amorphous phase of InGaZnO₄ (270 K/ps quench), Zn atom (bonded to 5 O; 2.53 Å from the defect) at an O vacancy holding two H (charge +2; as one H on metal and a hydroxyl; the missing O was bonded to 2 In and 1 Ga; nearest metals Ga at 1.8 Å, In at 2.4 Å, Zn at 2.9 Å, In at 3.0 Å and In at 3.7 Å); r²SCAN (remark: not checked against measurements; a learned potential made the glass; without the cell's charged background, about 0.2 eV higher per unit of positive charge; with the core hole its sign may differ); initial-state Zn 1s binding-energy shift (relative to its element's mean in the defect-free film): -0.23 eV; initial-state Zn 1s binding-energy shift (relative to the same atom without the defect): 0.14 eV
amorphous In-Ga-Zn oxide (In:Ga:Zn = 3:1:2), Zn atom (bonded to 5 O; to 4 O without the defect; 3.89 Å from the defect) at interstitial H (charge -1; as a hydroxyl; nearest metals Zn at 2.3 Å, Zn at 2.5 Å, In at 2.6 Å, In at 2.6 Å and In at 2.9 Å); r²SCAN (remark: not checked against measurements; a learned potential made the glass; it may ionize in a larger cell; metals trap two of the electrons, and in HSE06 such forms are almost never as stable as charge +1; without the cell's charged background, about 0.2 eV higher per unit of positive charge; with the core hole its sign may differ); initial-state Zn 1s binding-energy shift (relative to its element's mean in the defect-free film): -0.48 eV; initial-state Zn 1s binding-energy shift (relative to the same atom without the defect): -0.62 eV